Simulation summary

Formula & Method & Remark & Barrier for descending the step by exchange, from its upper edge [eV] \\
\hline
lone Ru adatom at a B step of Ru(0001) whose edge carries W in every third site, the step having a triangular microfacet & r2SCAN+rVV10 & this method missed its lab check on barriers; the slab's magnetism may be an artefact; the added element's arrangement is assumed & 0.840 \\